First-principles data

r²SCAN ΔSCF on r²SCAN+rVV10 geometries predicts that a surface Ta atom (bonded to 5 N, and to F and Mo of the adsorbate; 0.2 Å below the adsorbate-free surface's top heavy atom) beside reacted MoF6 (split into F5Mo (on N and Ta) and F (on Ta)) on bare cubic TaN(100), distorted (coverage 0.65 per nm²) (remark: its lab check passed, but had no case like this; the thin slab distorts; the surface is metastable, as it has a lower form; the slab is probably too thin, so it may be 0.4 eV off; other products may be lower) has an EB(Ta 4f7/2) − EB(substrate Ta 4f7/2) of 0.40 eV, an initial-state component of the Ta 4f7/2 binding energy shift with respect to the substrate line of 0.05 eV and a Ta 4f7/2 final-state shift vs. the substrate line of 0.35 eV.